Calculated properties

1. ZrN (space group Fm-3m), randomly placed F atoms on N sites, 2.9 per 100 lattice sites, or 6% of the N sites: DFT (PBEsol) shortest distance from F to the nearest F 2.84 Å, shortest distance from F to the nearest N 3.06 Å, shortest distance from F to the nearest Zr 2.30 Å, shortest distance from N to the nearest N 3.13 Å, shortest distance from N to the nearest Zr 2.11 Å, shortest distance from Zr to the nearest Zr 2.98 Å